Task: estimate the harmonic transition-state theory on optB88-vdW//rev-vdW-DF2 result for the dissociation step CHCHCHCC(a) → CHCHCH(a) + C2(a) on the Si-terminated CoSi2(111) slab with extra Si preadsorbed at an areal density of 16.1 nm⁻² (slab area 1.12 × 10⁻¹⁴ cm² per cell) (remark: the same calculation in rev-vdW-DF2 missed its lab check on clean surfaces' barriers; the surface itself rearranges; the products may have a lower form, or attract).
Answer: log₁₀(k_−1/s⁻¹), reverse step, per site with θ = 1 for each reacting adsorbate, T = 300 °C 9.7

Q: What does LAK + Boltzmann transport with a constant mean free path give for Ga2PdLu (space group Cmcm, no. 63) (r²SCAN geometry, a < c < b setting) (remark: the same calculation in r2SCAN missed its lab check)?
A: The effective carrier density derived from the magnitude of the averaged Hall coefficient at 295 K is 1.58 ×10²² cm⁻³ and the Hall mobility per nm of mean free path at 295 K is 2.60 cm2/V·s.

Task: estimate the ωB97M-V//ωB97X-D3(BJ) result for the gas-phase dissociative electron attachment e⁻ + COF2 → FCO⁻ (much stretched) + F (remark: not checked against measurements).
Answer: thermochemical threshold at 0 K 2.86 eV

Task: estimate the transition-state theory on ωB97M-V//r2SCAN+rVV10 result for the reaction BuNH2 → C4H10N* + H* (by N-H scission, opening one of the surface's Si-O bonds; BuNH2 = butylamine) on amorphous SiO2 with 4.1×10¹⁴ OH/cm² (in-plane cell area 1.45 nm², pressure of the gas 10 Pa) (remark: r2SCAN+rVV10 missed its lab check on sticking probabilities; one patch of a glass that a learned potential made; the product can fall back, so it assumes a further step that takes 1 s; the slab has a lower form; with estimated vibrations).
Answer: log10(net TOF / s⁻¹) at 150 °C, without competing reactions -7.3, log10(net TOF / s⁻¹) at 250 °C, without competing reactions -8.4, log10(net TOF / s⁻¹) at 350 °C, without competing reactions -9.4 and log10(net TOF / s⁻¹) at 450 °C, without competing reactions -10.1

Task: estimate the B3LYP-D4/C-PCM with 12 explicit outer waters result for aqueous [Mg(OH)(H2O)5]⁺ (octahedral, singlet).
Answer: ⟨r(Mg–O_OH)⟩ 2.035 Å, mean Mg–O(water) bond distance 2.129 Å, average number of H-bonds donated to outer-shell waters 10.3 and mean count of accepted hydrogen bonds from outer-sphere water 5.7

Q: What does RPBE on rescaled r2SCAN geometries give for a freestanding [100]-oriented nanowire, 0.57 nm in diameter, of RuSi (space group Pm-3m, no. 221) (6-atom Ru3Si3 repeat unit) (remark: not checked against measurements)?
A: The energy ΔE above the bulk crystalline phase (T = 0 K) is 1.153 eV/atom and the excess energy normalized by the nominal surface area at 0 K is 2.08 J/m².

Task: estimate the HSE06 on r2SCAN geometries result for an In atom (bonded to 5 O at 2.06 to 2.18 Å) in In2O3 with an amorphous structure (melt-quench model no. 1, without defects) (remark: such values missed their lab check, which had only other elements; a learned potential made the glass).
Answer: ¹¹⁵In quadrupolar coupling constant C_Q 209 MHz

Task: estimate the r2SCAN ΔSCF on r2SCAN+rVV10 geometries result for an N atom (bonded to H, C and N, and to Ru of the surface) of intact adsorbed benzotriazole on Ru(0001) (clean surface) (θ = 0.99 nm⁻²) (remark: its lab check passed, but had no case like this).
Answer: N 1s core-level binding energy (CLBE, Fermi-level reference, aligned to one measured peak) 400.38 eV

Q: What does ωB97X-D3(BJ) give for the gas-phase ligand exchange MoCp2Cl2 + AlH3 → MoHCp2Cl + AlH2Cl?
A: The molar reaction entropy Δ_rS at T = 298 K and p = 1 bar is 4.5 J/(mol K) and the change in zero-point energy on reaction is 6.5 kJ/mol.

Q: What does r2SCAN+rVV10 give for the reaction [C5H7O2]* + HfCpCl3 → Cl* + [C5H7O2]Hf(C5H5)Cl2 (HfCpCl3 = trichloro(cyclopentadienyl)hafnium) at a full inhibitor layer of acetylacetone (enol) (bound by Hacac + NH2* → C5H7O2* + NH3; 3.4 per nm²), less one molecule per cell, on NH2/NH-terminated amorphous Si3N4 (4.3 NH2/nm², 4.3 NH/nm²) (1.16 nm² of surface per supercell) (remark: not checked against measurements; its edge-sharing tetrahedra may be unusually reactive; one patch of a glass that a learned potential made; the slab has a lower form)?
A: The transition-state energy referenced to the reactants at infinite separation is 1.30 eV, the ΔE‡ (from the adsorbed state) is 2.35 eV, the energy change of reaction from isolated reactants to adsorbed products is -1.07 eV and the ΔE, separated reactants → separated products is -0.16 eV.

Task: estimate the r2SCAN + Boltzmann transport with a constant relaxation time result for Ta5Ge3B (space group P63/mcm) (r2SCAN structure) (remark: this method missed its lab check on Hall coefficients for a constant mean free path; a component's sign depends on the scattering that is assumed).
Answer: ordinary Hall effect (OHE) coefficient in a weak a-axis magnetic field at 295 K (negative for electrons) -6.32 ×10⁻¹⁰ m³/C, normal Hall coefficient at 295 K in a weak magnetic field parallel to c (negative for n-type conduction) -2.65 ×10⁻¹⁰ m³/C and ordinary Hall effect (OHE) coefficient averaged over orientations at 295 K (weak field, negative for electrons) -5.10 ×10⁻¹⁰ m³/C

Task: estimate the r2SCAN meta-GGA result for interstitial O near the interface of amorphous HfO2 on amorphous In3GaZn2O8 (0.4 Å into the amorphous In3GaZn2O8 from interface 1, bonded to 1 Hf + 1 O + 2 Zn at charge 0, bonded to 2 In + 2 Zn at charge -2) (remark: one site in one model; not converged with the cell's size; the same calculation in HSE06 missed its lab check).
Answer: effective electron correlation energy, U_eff, of the defect in charge state -1 -0.52 eV

Task: estimate the r2SCAN meta-GGA result for an O atom (bonded to 1 In and 2 Ga; 2.78 Å from the defect) at interstitial H (charge +1; as a hydroxyl; nearest metals In at 2.4 Å, Ga at 2.5 Å, In at 2.6 Å, Ga at 3.0 Å and Ga at 3.4 Å) in amorphous In-Ga oxide (In:Ga = 1:5) (remark: not checked against measurements; a learned potential made the glass; without the cell's charged background, about 0.2 eV higher per unit of positive charge; with the core hole its sign may differ).
Answer: initial-state O 1s binding energy relative to the average for oxygen in the defect-free film -0.07 eV and initial-state ΔBE(O 1s) vs. the same atom without the defect 0.20 eV

Q: What does DD-RSH-CAM give for the point defect As_i in wurtzite ZnO (space group P63mc, no. 186) (remark: a lower state may be missing; the host's gap may be too wide; this method missed its lab check)?
A: The ε(3+/+) − E_v is 3.11 eV, the E_c − ε(3+/+) is 0.83 eV, the ε(+/0) − E_v is 3.14 eV and the E_c − ε(+/0) is 0.80 eV.

Task: estimate the GGA-PBEsol result for In at the coincidence interface of Cu(111) with Ta-terminated rock-salt TaN(111) (one solute atom per 0.72 nm², matched at 13:9 surface cells, rotated by 13.9°, TaN strained by -2.3% and -2.3%) (remark: the same calculation in r2SCAN missed its lab check; an idealized interface, with no sites tried inside the TaN; the partner has distorted; the conductor would break within itself first).
Answer: Rice-Wang change in work of separation per solute atom, solute on the TaN fracture surface (negative if embrittling) -0.76 eV

Task: estimate the r2SCAN meta-GGA result for the point defect Ta_i in ZrN (space group Fm-3m, no. 225) (remark: not checked against measurements).
Answer: heat of solution of Ta from bulk tantalum 10.74 eV

Q: What does binary-encounter-Bethe (BEB) theory on Hartree-Fock orbitals with an ωB97M-V threshold give for gaseous SiH2Et2 (name: diethylsilane) (remark: not checked against measurements)?
A: The electron collisional ionisation rate coefficient in a Maxwellian plasma with kT_e = 2 eV is 2.4e-16 m³/s, the electron collisional ionisation rate coefficient in a Maxwellian plasma with kT_e = 3 eV is 2.3e-15 m³/s, the electron collisional ionisation rate coefficient in a Maxwellian plasma with kT_e = 5 eV is 1.7e-14 m³/s and the electron collisional ionisation rate coefficient in a Maxwellian plasma with kT_e = 10 eV is 9.9e-14 m³/s.

Task: estimate the optB88-vdW//rev-vdW-DF2 result for Si3H8* + Cl* → SiH3SiH2SiH2* + HCl* on CoSi(100) (Co/Si termination) (remark: not checked against measurements; an adsorbate has partly split).
Answer: ΔE of reaction with adsorbates at infinite separation 0.75 eV

Q: What does RPBE//rev-vdW-DF2 give for NH3 adsorbed on Rh(111) with a precoverage of 7.9 NH nm⁻² (slab area 1.01 × 10⁻¹⁴ cm² per cell) (remark: the same calculation in rev-vdW-DF2 missed its lab check on clean surfaces; it binds differently on the clean surface)?
A: The ΔE_ads relative to the clean surface (positive = weaker adsorption) is 0.56 eV.

Task: estimate the optB88-vdW//rev-vdW-DF2 result for the decomposition of adsorbed SiIOCH(CH2N(CH3)2)(CH3) to adsorbed dmap and SiI on silicon-terminated NiSi2(111) (dmap: 1-dimethylamino-2-propoxide) (remark: not checked against measurements).
Answer: ΔE of reaction with adsorbates at infinite separation -0.31 eV

Q: What does r2SCAN+rVV10 give for atomic O adsorbed on hydroxylated monoclinic ZrO2(-111), with 4.5 bridging OH per nm² (coverage 0.75 per nm²) (remark: a bond of the surface opens)?
A: The deformation energy of the surface is 1.57 eV, the adsorbate-surface interaction energy E_int at the adsorbed geometry is -4.23 eV, the non-local dispersion part of the adsorption energy is -0.13 eV, the ZPE change on adsorption is 0.10 eV and the highest harmonic wavenumber of the adsorbate is 899 1/cm.

Task: estimate the HSE06 hybrid DFT result for the N_O defect in amorphous InGaZnO4 with a low mass density of 5.24 g cm⁻³ (O site, originally CN = 3 with r(O–Ga) = 1.80, 1.87 Å and r(O–Zn) = 1.95 Å) (remark: a learned potential made the glass; not checked against measurements, and a related check on crystals missed; the RPA puts such levels lower in energy; one site in one model).
Answer: E_c − ε(+/-) 0.99 eV

Task: estimate the HSE06 hybrid DFT result for wurtzite-type AlN with zinc substituted on 8.33% and zirconium on 8.33% of the cation sites (σ = 0, monodomain, single SQS configuration, Al40Zn4Zr4N48) (remark: not checked against measurements).
Answer: second-order elastic constant C11 359 GPa, second-order elastic constant C12 144 GPa, second-order elastic constant C13 117 GPa, second-order elastic constant C33 318 GPa and second-order elastic constant C44 106 GPa

Task: estimate the CCSD(T)//ωB97X-D3(BJ) result for dissociative electron attachment to gas-phase SbOBr3 yielding SbBr3⁻ + O (remark: not checked against measurements).
Answer: thermochemical threshold at 0 K 0.54 eV

Task: estimate the PBE0-D3(BJ)//ωB97X-D3(BJ) result for the gas-phase dissociative electron attachment e⁻ + BMe2(NH2) → BMe(NH2) + CH3⁻ (remark: not checked against measurements).
Answer: thermochemical threshold at 0 K 4.37 eV

Task: estimate the r2SCAN+rVV10 result for the reaction 1/2 Cl2(g) → Cl(surface) on initially clean Ir(111) after adsorption of 3.9 Cl atoms per nm² (periodic surface cell, 0.76 nm² in area) (remark: this method missed its lab check).
Answer: mean ΔE_rxn from zero up to this coverage -1.99 eV and ΔE_r averaged over the coverage interval starting at 1.3 nm⁻² and ending at this coverage -1.96 eV

Q: What does RPBE//rev-vdW-DF2 give for the bond scission of adsorbed CH2OH that gives CH2* and OH* on the Al-terminated (110) surface of Al3Ti (remark: not checked against measurements)?
A: The ΔE of reaction with adsorbates at infinite separation is -1.25 eV.

Task: estimate the HSE06-D3//r2SCAN+rVV10 result for Zr(NMe2)4 adsorbed on Ge(100)-(2×1), with one H on each dimer atom (undissociated, 0.78 molecules/nm²) (remark: not checked against measurements).
Answer: E_slab+ads − E_slab − E_ads,free -0.86 eV

Task: estimate the r2SCAN+rVV10//rev-vdW-DF2 result for WCl* → W* + Cl* on W(110) (remark: this method puts whole depositions too far uphill).
Answer: ΔE of reaction with adsorbates at infinite separation -0.03 eV

Task: estimate the r2SCAN+rVV10 result for tetragonal (P42/nmc) ZrO2 with Y on 3.12% of the cation sites and Nb on 3.12% of the cation sites (stress-free, one quasi-random Zr30YNbO64 cell) (remark: not checked against measurements).
Answer: min(a_pc, b_pc, c_pc) 5.085 Å, second-longest pseudocubic lattice parameter 5.089 Å and max(a_pc, b_pc, c_pc) 5.206 Å

Task: estimate the ωB97M-V/SMD//B3LYP-D4 result for the first intermediate in the aqueous cleavage of the Si-Si bond of Si(OH)3-SiH3 (a cluster model of silicon) by OH⁻ (no further explicit waters, etchant at 1 mol/L, associative path; at this point: adduct).
Answer: Si-Si Wiberg bond order (bond to the leaving group) 0.83, IAO charge on the central Si atom 1.56 e and net atomic charge of the leaving Si from IAO population analysis 0.21 e

Task: estimate the r2SCAN+rVV10 result for a C atom (in C3H9Si; bonded to 3 H and Si; C-Si 1.86 Å; one of 2 alike) of reacted SiMe3Cl (split into C3H9Si (on O) and Cl (on Hf)) on fluorinated m-HfO2(001) with 7.6 bridging F/nm² (θ = 0.95 nm⁻²) (remark: one of several forms of this termination; the surface is metastable, as it has a lower form; other products may be lower).
Answer: r(C-H) 1.09 Å and height above the topmost non-hydrogen atom of the adsorbate-free surface 2.5 Å